DFT results

* face-centred cubic iridium (111) with 7.8 × 10¹⁸ hydrogen atoms per m², deposited randomly and annealed, sample-averaged (N = 2), 102 Å² surface area per cell: r2SCAN d_Ir-H (mean, added atom–substrate bonds) 1.77 angstrom
* interstitial Cu at the Σ19 (331)[1-10] symmetric tilt grain boundary in diamond-cubic Si, charge state +1, single solute atom in a 0.97 nm² boundary cell: DD-PBE0 (remark: not checked against measurements; no finite-size charge correction) ΔE_seg for the lowest-energy segregation site, bulk Si interstitial reference (negative = attractive) -0.24 eV
* amorphous In-Zn oxide (In:Zn = 2:1), In atom (bonded to 5 O; 2.99 Å from the defect) at an O vacancy holding one H (charge +1; as H on metal; the missing O was bonded to 4 In; nearest metals In at 2.1 Å, In at 2.2 Å, In at 2.6 Å, In at 3.0 Å and In at 3.5 Å): r2SCAN (remark: not checked against measurements; a learned potential made the glass; without the cell's charged background, about 0.2 eV higher per unit of positive charge; with the core hole its sign may differ) initial-state contribution to the In 1s binding energy shift from the average over In atoms in the defect-free film -0.08 eV, initial-state contribution to the In 1s binding energy shift, referenced to the same atom with no defect present 0.18 eV
* gas-phase reaction Pt(CO)3(NMe3) → Pt(CO)2(NMe3) + CO: a collision-limit estimate on r2SCAN-D4//PBE0-D3(BJ) (remark: not checked against measurements) log10 of the upper limit to the high-pressure-limit rate constant (s⁻¹) at 200 °C 8.9, log10 of the upper limit to the high-pressure-limit rate constant (s⁻¹) at 300 °C 10.6, log10 of the upper limit to the high-pressure-limit rate constant (s⁻¹) at 400 °C 11.7